DFT results

NbTaC2 (space group R-3m) by LAK → calculated band gap 0.0 eV
ordered Al0.75Ga0.25As (space group P-43m, #215) by GLLB-SC → calculated band gap 1.9 eV [expt.: Al0.75Ga0.25As (alloy, F-43m): band gap 2.0 eV (300 K, indirect, Schottky barrier photoresponse)]